Calculated properties

| crystal | case | functional | density of electronic states g(E) within roughly 0.4 eV on either side of the Fermi level [states/eV per atom] | highest spin magnetic moment among all atomic sites [μB] | expt. |
|---|---|---|---|---|---|
| CdI2-type FeI2 | (0001) biaxial strain, ε = -1.5% | LDA | 1.256 | 3.225 | unstrained FeI2 (CdI2 type, P-3m1): ordered moment = 3.7 μB (for Fe) |